rhombohedral NaNbO3 [R3c] by PBEsol → highest zone-centre vibration of the computed cell 904.3 cm⁻¹
BaSrH3NSe6 [P-62c] by PET-MAD-S 1.6+D3(BJ) (machine-learned potential) → highest zone-centre vibration of the computed cell 2378 cm⁻¹